DFT results

Compound & System & Method & Remark & Result \\
\hline
amorphous multicomponent oxide with In, Ga and Zn cations in a mole ratio of 1:1:2 & metal atom (of those within 4 Å) whose 1s level changes most at interstitial H (charge +1) & LAK on r2SCAN geometries & such values missed their lab check, which had only other elements; a learned potential made the glass; some sites include a lasting rearrangement of the glass & mean magnitude of the ¹¹⁵In quadrupolar coupling constant C_Q over 6 sites where that atom is In 188 MHz; unsigned quadrupolar coupling C_Q of the ¹¹⁵In nucleus, lowest value among 6 sites where the species is In 98 MHz; ¹¹⁵In nuclear quadrupole coupling constant C_Q (absolute value, maximum over 6 indium sites) 334 MHz; 1σ spread in the magnitude of C_Q(¹¹⁵In) across 6 In sites 90 MHz \\
amorphous In2O3 & metal atom (of those within 4 Å) whose 1s level changes most at an O vacancy (charge +2) & r2SCAN & such values missed their lab check, which had only other elements; a learned potential made the glass; some sites aren't minima in HSE06; some sites include a lasting rearrangement of the glass & mean magnitude of the ¹¹⁵In quadrupolar coupling constant C_Q over 29 sites where that atom is In 258 MHz; unsigned quadrupolar coupling C_Q of the ¹¹⁵In nucleus, lowest value among 29 sites where the species is In 108 MHz; ¹¹⁵In nuclear quadrupole coupling constant C_Q (absolute value, maximum over 29 indium sites) 382 MHz; 1σ spread in the magnitude of C_Q(¹¹⁵In) across 29 In sites 74 MHz; absolute value of C_Q(¹¹⁵In), averaged over the 6 sites with 4-fold oxygen coordination 274 MHz; absolute value of C_Q(¹¹⁵In), averaged over the 21 sites with 5-fold oxygen coordination 264 MHz \\